Calculated properties

G0W0@ωB97X-D3(BJ)//ωB97X-D3(BJ) predicts that gaseous GeH2(GeH3) (name: (germyl)dihydridogermanium) (remark: not checked against measurements) has a binding energy of occupied level 7, counted from the highest, with levels of like energy grouped of 16.8 eV, a binding energy of occupied level 8, counted from the highest, with levels of like energy grouped of 17.3 eV and a binding energy of occupied level 9, counted from the highest, with levels of like energy grouped of 19.1 eV.
G0W0@ωB97X-D3(BJ)//ωB97X-D3(BJ) predicts that gaseous Pt(CO)2(PMe3) (name: dicarbonyl(trimethylphosphine)platinum) (remark: not checked against measurements) has a binding energy of occupied level 7, counted from the highest, with levels of like energy grouped of 12.4 eV, a binding energy of occupied level 8, counted from the highest, with levels of like energy grouped of 14.2 eV, a binding energy of occupied level 9, counted from the highest, with levels of like energy grouped of 14.6 eV, a binding energy of occupied level 10, counted from the highest, with levels of like energy grouped of 15.1 eV, a binding energy of occupied level 11, counted from the highest, with levels of like energy grouped of 15.2 eV and a binding energy of occupied level 12, counted from the highest, with levels of like energy grouped of 15.3 eV.
G0W0@ωB97X-D3(BJ)//ωB97X-D3(BJ) predicts that gaseous Rh(C5Me5) (name: (pentamethylcyclopentadienyl)rhodium) (remark: not checked against measurements) has a binding energy of occupied level 7, counted from the highest, with levels of like energy grouped of 9.4 eV, a binding energy of occupied level 8, counted from the highest, with levels of like energy grouped of 11.2 eV, a binding energy of occupied level 9, counted from the highest, with levels of like energy grouped of 11.4 eV, a binding energy of occupied level 10, counted from the highest, with levels of like energy grouped of 11.6 eV, a binding energy of occupied level 11, counted from the highest, with levels of like energy grouped of 12.4 eV and a binding energy of occupied level 12, counted from the highest, with levels of like energy grouped of 13.1 eV.
G0W0@ωB97X-D3(BJ)//ωB97X-D3(BJ) gives gaseous BMe3(PH3) (name: trimethyl(phosphine)boron) a binding energy of occupied level 7, counted from the highest, with levels of like energy grouped of 15.1 eV and a binding energy of occupied level 8, counted from the highest, with levels of like energy grouped of 15.4 eV.
G0W0@ωB97X-D3(BJ)//ωB97X-D3(BJ) gives gaseous AlCl(NH2) (name: amidochloroaluminium) (remark: not checked against measurements) a binding energy of occupied level 7, counted from the highest, with levels of like energy grouped of 15.5 eV, a binding energy of occupied level 8, counted from the highest, with levels of like energy grouped of 16.8 eV, a binding energy of occupied level 9, counted from the highest, with levels of like energy grouped of 24.7 eV and a binding energy of occupied level 10, counted from the highest, with levels of like energy grouped of 26.5 eV.
G0W0@ωB97X-D3(BJ)//ωB97X-D3(BJ) predicts that gaseous VCl4 (name: vanadium tetrachloride) (remark: not checked against measurements) has a binding energy of occupied level 7, counted from the highest, with levels of like energy grouped of 13.7 eV, a binding energy of occupied level 8, counted from the highest, with levels of like energy grouped of 13.9 eV, a binding energy of occupied level 9, counted from the highest, with levels of like energy grouped of 14.3 eV, a binding energy of occupied level 10, counted from the highest, with levels of like energy grouped of 25.3 eV and a binding energy of occupied level 11, counted from the highest, with levels of like energy grouped of 25.8 eV.
G0W0@ωB97X-D3(BJ)//ωB97X-D3(BJ) gives gaseous GeH2(OMe)2 (name: dimethoxygermane) a binding energy of occupied level 7, counted from the highest, with levels of like energy grouped of 15.5 eV, a binding energy of occupied level 8, counted from the highest, with levels of like energy grouped of 15.9 eV, a binding energy of occupied level 9, counted from the highest, with levels of like energy grouped of 16.0 eV and a binding energy of occupied level 10, counted from the highest, with levels of like energy grouped of 18.7 eV.
G0W0@ωB97X-D3(BJ)//ωB97X-D3(BJ) predicts that gaseous Ti(C5Me5)(OMe)2 (name: dimethoxo(pentamethylcyclopentadienyl)titanium) (remark: not checked against measurements) has a binding energy of occupied level 7, counted from the highest, with levels of like energy grouped of 11.7 eV, a binding energy of occupied level 8, counted from the highest, with levels of like energy grouped of 11.7 eV, a binding energy of occupied level 9, counted from the highest, with levels of like energy grouped of 12.6 eV, a binding energy of occupied level 10, counted from the highest, with levels of like energy grouped of 13.3 eV, a binding energy of occupied level 11, counted from the highest, with levels of like energy grouped of 13.9 eV and a binding energy of occupied level 12, counted from the highest, with levels of like energy grouped of 14.4 eV.
G0W0@ωB97X-D3(BJ)//ωB97X-D3(BJ) predicts that gaseous ZrCp(NMe2)3 (name: (cyclopentadienyl)tris(dimethylamido)zirconium) (remark: not checked against measurements) has a binding energy of occupied level 7, counted from the highest, with levels of like energy grouped of 12.6 eV, a binding energy of occupied level 8, counted from the highest, with levels of like energy grouped of 13.1 eV, a binding energy of occupied level 9, counted from the highest, with levels of like energy grouped of 13.2 eV, a binding energy of occupied level 10, counted from the highest, with levels of like energy grouped of 13.5 eV, a binding energy of occupied level 11, counted from the highest, with levels of like energy grouped of 13.6 eV and a binding energy of occupied level 12, counted from the highest, with levels of like energy grouped of 14.6 eV.
G0W0@ωB97X-D3(BJ)//ωB97X-D3(BJ) predicts that gaseous Cu(nacnac)(N2) (name: (N,N'-dimethyl-2,4-pentanediiminato)(dinitrogen)copper) (remark: not checked against measurements) has a binding energy of occupied level 7, counted from the highest, with levels of like energy grouped of 10.1 eV, a binding energy of occupied level 8, counted from the highest, with levels of like energy grouped of 10.6 eV, a binding energy of occupied level 9, counted from the highest, with levels of like energy grouped of 11.1 eV, a binding energy of occupied level 10, counted from the highest, with levels of like energy grouped of 11.2 eV, a binding energy of occupied level 11, counted from the highest, with levels of like energy grouped of 12.4 eV and a binding energy of occupied level 12, counted from the highest, with levels of like energy grouped of 12.5 eV.
G0W0@ωB97X-D3(BJ)//ωB97X-D3(BJ) predicts that gaseous BCl(OEt) (name: chloro(ethoxo)boron) (remark: not checked against measurements) has a binding energy of occupied level 7, counted from the highest, with levels of like energy grouped of 13.0 eV, a binding energy of occupied level 8, counted from the highest, with levels of like energy grouped of 14.2 eV, a binding energy of occupied level 9, counted from the highest, with levels of like energy grouped of 14.7 eV, a binding energy of occupied level 10, counted from the highest, with levels of like energy grouped of 14.9 eV, a binding energy of occupied level 11, counted from the highest, with levels of like energy grouped of 15.3 eV and a binding energy of occupied level 12, counted from the highest, with levels of like energy grouped of 15.7 eV.
G0W0@ωB97X-D3(BJ)//ωB97X-D3(BJ) gives gaseous NiCl2 (name: nickel dichloride) (remark: not checked against measurements) a binding energy of occupied level 7, counted from the highest, with levels of like energy grouped of 13.1 eV, a binding energy of occupied level 8, counted from the highest, with levels of like energy grouped of 13.5 eV, a binding energy of occupied level 9, counted from the highest, with levels of like energy grouped of 14.8 eV, a binding energy of occupied level 10, counted from the highest, with levels of like energy grouped of 15.3 eV, a binding energy of occupied level 11, counted from the highest, with levels of like energy grouped of 16.1 eV and a binding energy of occupied level 12, counted from the highest, with levels of like energy grouped of 16.1 eV.
G0W0@ωB97X-D3(BJ)//ωB97X-D3(BJ) predicts that gaseous LaH(vinyl)2 (name: hydridodivinyllanthanum) (remark: not checked against measurements) has a binding energy of occupied level 7, counted from the highest, with levels of like energy grouped of 23.2 eV, a binding energy of occupied level 8, counted from the highest, with levels of like energy grouped of 25.0 eV and a binding energy of occupied level 9, counted from the highest, with levels of like energy grouped of 25.8 eV.